Calculated properties

* Hf₃MoC₂N₂ in R3̄m: r²SCAN ρ_calc 12.41 g/cm^3, average nearest-neighbour interatomic distance 2.234 Å, lattice parameter along the a axis 3.191 Å, c 31.10 Å, mean Mo-site bond distance (CN = 6) 2.227 Å
* SrPb₃Zr₂S₄Te₄ in Amm2: PBEsol ρ_calc 6.431 g/cm^3, average nearest-neighbour interatomic distance 2.776 Å, lattice parameter along the a axis 6.866 Å, b lattice parameter 6.838 Å, c 16.83 Å, mean Pb-site bond distance (CN = 9) 3.402 Å
* 2H-SiC: r²SCAN ρ_calc 3.223 g/cm^3, average nearest-neighbour interatomic distance 1.882 Å, lattice parameter along the a axis 3.074 Å, c 5.047 Å, mean C-site bond distance (CN = 4) 1.886 Å; vs lab value: density = 3.2 g/cm³ (2H wurtzite, single crystal, X-ray density, X-ray diffraction), a = 3.081, c = 5.039 Å (α, wurtzite)
* VCo3 in Pm-3m, +2.4% biaxial strain in the (001) plane: r²SCAN ρ_calc 8.770 g/cm^3, average nearest-neighbour interatomic distance 2.462 Å, minimum first-shell coordination distance d_min of V 2.462 Å, maximum distance from V to its first-shell neighbors 2.518 Å, strain perpendicular to the (001) plane -2.173 %
* C₆H₇NSe₃ in P2₁/m: HSE06+D3 ρ_calc 2.370 g/cm^3, average nearest-neighbour interatomic distance 1.281 Å, lattice parameter along the a axis 6.737 Å, b lattice parameter 7.157 Å, c 9.604 Å, cell angle beta (conventional cell) 92.91 deg
* Hf₅Os₄Co in P4/mmm: PBEsol ρ_calc 17.29 g/cm^3, average nearest-neighbour interatomic distance 2.766 Å, lattice parameter along the a axis 3.218 Å, c 15.88 Å, mean first-shell distance ⟨R⟩ for the Os site 2.899 Å
* C₃H₁₂InN in R3m: HSE06+D3 ρ_calc 1.654 g/cm^3, average nearest-neighbour interatomic distance 1.265 Å, lattice parameter along the a axis 9.163 Å, c 7.332 Å, mean In-site bond distance (CN = 3) 1.735 Å
* TiNbPt₃Al₃ in Pmm2: r²SCAN ρ_calc 10.91 g/cm^3, average nearest-neighbour interatomic distance 2.668 Å, lattice parameter along the a axis 2.844 Å, b lattice parameter 4.472 Å, c 9.659 Å, mean Pt-site bond distance (CN = 14) 2.967 Å
* LaCu6As2 in P4/mmm: r²SCAN ρ_calc 7.960 g/cm^3, average nearest-neighbour interatomic distance 2.529 Å, lattice parameter along the a axis 3.998 Å, c 8.745 Å, mean La-site bond distance (CN = 16) 3.353 Å
* CaCuP in Amm2: r²SCAN ρ_calc 4.021 g/cm^3, average nearest-neighbour interatomic distance 2.547 Å, lattice parameter along the a axis 4.088 Å, b lattice parameter 3.960 Å, c 6.868 Å, mean Cu-site bond distance (CN = 3) 2.288 Å
* MgFePdPt in Pmma, Pmma order with 75% unlike pairs: r²SCAN ρ_calc 10.76 g/cm^3, average nearest-neighbour interatomic distance 2.677 Å, lattice parameter along the a axis 11.43 Å, b lattice parameter 3.539 Å, c 5.825 Å
* BaMn₂F₆ in P3̄1m: PBEsol ρ_calc 4.079 g/cm^3, average nearest-neighbour interatomic distance 2.164 Å, lattice parameter along the a axis 5.567 Å, c 5.480 Å, mean Ba-site bond distance (CN = 6) 2.594 Å
* SrGeSb2O8 in C2/m: r²SCAN ρ_calc 5.155 g/cm^3, average nearest-neighbour interatomic distance 1.928 Å, lattice parameter along the a axis 8.154 Å, b lattice parameter 5.660 Å, c 7.436 Å, cell angle beta (conventional cell) 93.32 deg
* TiSe₂ in Pa3̄: r2SCAN+D3(BJ) ρ_calc 5.528 g/cm^3, average nearest-neighbour interatomic distance 2.576 Å, lattice parameter along the a axis 6.277 Å, minimum Ti–neighbor distance d_min 2.576 Å; vs lab value: TiSe2 (hexagonal, P-3m1): density = 5.26 g/cm³
* PdAuGa₂ in P4/mmm: r²SCAN ρ_calc 11.72 g/cm^3, average nearest-neighbour interatomic distance 2.703 Å, mean Au-site bond distance (CN = 14) 2.946 Å
* C₅₆H₆₂Ge₂ in P1̄: rVV10 ρ_calc 1.343 g/cm^3, average nearest-neighbour interatomic distance 1.151 Å, lattice parameter along the a axis 8.175 Å, b lattice parameter 11.35 Å, c 12.06 Å, mean Ge-site bond distance (CN = 4) 1.985 Å
* BaRh₂Sn in Pmmn: r²SCAN ρ_calc 7.764 g/cm^3, average nearest-neighbour interatomic distance 2.812 Å, lattice parameter along the a axis 4.491 Å, b lattice parameter 7.058 Å, c 6.231 Å, minimum Rh–neighbor distance d_min 2.646 Å
* Co3As in Pm-3n: PBEsol ρ_calc 9.281 g/cm^3, average nearest-neighbour interatomic distance 2.307 Å, lattice parameter along the a axis 4.483 Å, mean Co-site bond distance (CN = 14) 2.605 Å
* LaScO in P4/nmm: PBEsol ρ_calc 4.511 g/cm^3, average nearest-neighbour interatomic distance 2.592 Å, lattice parameter along the a axis 4.101 Å, c 8.748 Å, mean Sc-site bond distance (CN = 4) 3.055 Å
* SnReTe₄ in P2/m: r2SCAN+rVV10 ρ_calc 8.000 g/cm^3, average nearest-neighbour interatomic distance 2.725 Å, lattice parameter along the a axis 6.131 Å, b lattice parameter 3.648 Å, c 7.605 Å, cell angle beta (conventional cell) 95.72 deg
* Fe2Al3Ga in Fd-3m: r²SCAN ρ_calc 5.484 g/cm^3, average nearest-neighbour interatomic distance 2.432 Å, lattice parameter along the a axis 10.83 Å, mean Ga-site bond distance (CN = 12) 2.549 Å
* Fe₅Ga in C2/m, no spin: r²SCAN ρ_calc 9.177 g/cm^3, average nearest-neighbour interatomic distance 2.377 Å
* Nb6Mo5Pt in Immm: r²SCAN ρ_calc 10.24 g/cm^3, average nearest-neighbour interatomic distance 2.769 Å, lattice parameter along the a axis 4.550 Å, b lattice parameter 6.433 Å, c 13.65 Å, mean Pt-site bond distance (CN = 14) 2.982 Å
* Ba₃InO₄F in I4/mcm: HSE06 ρ_calc 6.209 g/cm^3, average nearest-neighbour interatomic distance 2.349 Å, lattice parameter along the a axis 7.255 Å, c 12.39 Å, mean In-site bond distance (CN = 4) 2.059 Å
* Ag₂SbGaSe₄ in Fmm2: r²SCAN ρ_calc 5.685 g/cm^3, average nearest-neighbour interatomic distance 2.510 Å
* 2H-WSSe: rev-vdW-DF2 ρ_calc 8.497 g/cm^3, average nearest-neighbour interatomic distance 2.462 Å, lattice parameter along the a axis 3.235 Å, c 12.72 Å, mean W-site bond distance (CN = 6) 2.482 Å
* SrRuO3 in Imma: r²SCAN ρ_calc 6.447 g/cm^3, average nearest-neighbour interatomic distance 2.088 Å, lattice parameter along the a axis 5.535 Å, b lattice parameter 7.825 Å, c 5.630 Å, mean Ru-site bond distance (CN = 6) 1.990 Å; vs lab value: SrRuO3 (orthorhombic, Pnma): density = 6.484 g/cm³
* V₅Pd in P4/mmm: r²SCAN ρ_calc 7.375 g/cm^3, average nearest-neighbour interatomic distance 2.563 Å, lattice parameter along the a axis 3.001 Å, c 9.031 Å, mean V-site bond distance (CN = 14) 2.764 Å
* HfZr₂S₆ in P3̄1m: r2SCAN+D3(BJ) ρ_calc 4.532 g/cm^3, average nearest-neighbour interatomic distance 2.541 Å, lattice parameter along the a axis 6.327 Å, c 5.847 Å, mean Zr-site bond distance (CN = 6) 2.562 Å
* LaIrPb₂ in Cmcm: r²SCAN ρ_calc 11.41 g/cm^3, average nearest-neighbour interatomic distance 2.854 Å, lattice parameter along the a axis 4.639 Å, b lattice parameter 19.60 Å, c 4.772 Å, mean first-shell distance ⟨R⟩ for the Pb site 2.785 Å
* RuRh2CoAl4 in R-3m: r²SCAN ρ_calc 7.716 g/cm^3, average nearest-neighbour interatomic distance 2.511 Å, lattice parameter along the a axis 4.161 Å, c 20.40 Å, mean Ru-site bond distance (CN = 8) 2.558 Å
* Al₄N₂AsSb in P4̄m2: r²SCAN ρ_calc 4.174 g/cm^3, average nearest-neighbour interatomic distance 2.095 Å, lattice parameter along the a axis 3.515 Å, c 10.71 Å, mean Al-site bond distance (CN = 2) 1.960 Å